DFT results

| compound | case | method | remark | quadrupole coupling C_Q of ¹⁷O [MHz] |
|---|---|---|---|---|
| amorphous InGaZnO4 (cooled at 270 K/ps) | O atom (bonded to 1 In and 2 Ga; 2.20 Å from the defect) at an O vacancy (charge 0; the missing O was bonded to 2 In and 1 Ga; nearest metals In at 1.7 Å, In at 1.8 Å, Ga at 2.4 Å, Ga at 3.5 Å and In at 3.7 Å) | HSE06 on r2SCAN geometries | such values missed their lab check; a learned potential made the glass; includes a lasting rearrangement of the glass | 5.54 |